{"compound": "Al2GaZr", "space_group": "#123", "method": "r²SCAN", "volume [Å³/atom]": 16.9}
{"compound": "Al5Co2Pt", "space_group": "#139", "method": "rev-vdW-DF2", "volume [Å³/atom]": 13.3}